compound  symmetry  case  functional  remark  result
Bi2FeAlO6  R3, #146  ε_biax = +1.5% in the (0001) plane  MACE-MPA-0 (machine-learned potential)  -  energy relative to the unstrained cell 5.185 meV/atom; mean in-plane stress, positive in tension 4.417 GPa
ordered Hf0.75Zr0.25O2  P-4m2, #115  ε_biax = +0.8% in the (100) plane  GGA-PBEsol  -  energy relative to the unstrained cell 1.323 meV/atom; mean in-plane stress, positive in tension 2.476 GPa
CdZnO2  P3m1  -2% uniaxial strain along [0001]  PET-OMat-S+D3(BJ) (machine-learned potential)  -  energy relative to the unstrained cell 2.285 meV/atom; uniaxial stress, positive in tension -2.408 GPa
IrNiGeSi  Pmc21, #26  +1.2% [001] uniaxial strain  GGA-PBEsol  doubtful  energy relative to the unstrained cell 1.331 meV/atom
LuScSi2O7  C2, #5  ε_biax = +1.2% in the (100) plane  MACE-MPA-0 (machine-learned potential)  -  energy relative to the unstrained cell 2.532 meV/atom; mean in-plane stress, positive in tension 2.770 GPa
Co2Ni3Si10  C2/m, #12  ε_biax = +2% in the (001) plane  GFN1-xTB (tight binding)  -  energy relative to the unstrained cell 3.695 meV/atom; mean in-plane stress, positive in tension 1.982 GPa
rock-salt ZrN  Fm-3m  -1% biaxial strain in the (001) plane  PET-MAD-S 1.6 (machine-learned potential)  -  energy relative to the unstrained cell 4.059 meV/atom; mean in-plane stress, positive in tension -5.542 GPa
WMoS2Se2  P-6m2, #187  ε_biax = -1% in the (0001) plane  PBE+D3(BJ)  -  energy relative to the unstrained cell 3.226 meV/atom; mean in-plane stress, positive in tension -2.704 GPa